{"compound": "Nb₂TeSeCl₂", "space_group": "P3m1", "method": "r2SCAN+D4", "magnetic moment [μB per atom]": 0.00}
{"compound": "Ca(OH)F", "space_group": "P213", "method": "hybrid DFT (HSE06)", "theoretical least direct gap [eV]": 7.40}
{"compound": "NaNbO₂", "space_group": "P6₃/mmc", "method": "r2SCAN+rVV10", "density [g/cm³]": 5.69, "cohesive energy [eV/atom]": 5.92}
{"compound": "LiZrAs", "space_group": "Pnma", "method": "DFT (r2SCAN)", "formation energy [eV per atom]": -0.97}
{"compound": "YZn₃P₃", "space_group": "P6₃/mmc", "method": "DFT (r2SCAN)", "magnetic moment [μB per atom]": 0.00}
{"compound": "NaAlSeS", "space_group": "Pna2₁", "method": "DFT (r2SCAN)", "magnetic moment [μB per atom]": 0.00}
{"compound": "CsBiTe", "space_group": "P4/nmm", "method": "r2SCAN+rVV10", "theoretical band gap [eV]": 0.00}
{"compound": "Zn₂SeBr₂", "space_group": "P4̄m2", "method": "DFT (r2SCAN)", "electron effective mass [electron masses]": 0.25}
{"compound": "LaSi₂P₆", "space_group": "Cmc2₁", "method": "r2SCAN+rVV10", "volume [Å³ per atom]": 20.8}
{"compound": "PtSn₄", "space_group": "Ccce", "method": "DFT (r2SCAN)", "density [g/cm³]": 9.29, "energy above competing phases [meV/atom]": 43, "cohesive energy [eV/atom]": 3.96, "states at Fermi level [per eV per atom]": 0.29}
{"compound": "KTaF₆", "space_group": "P4₂/mcm", "method": "DFT (r2SCAN)", "electronic permittivity": 2.00, "lowest optical vibration at Γ [cm⁻¹]": -22, "highest vibration at Γ, with the longitudinal shift [cm⁻¹]": 693}
{"compound": "LiWO3(OH)·H2O", "space_group": "Pc", "method": "hybrid DFT (HSE06)", "theoretical band gap [eV]": 4.00}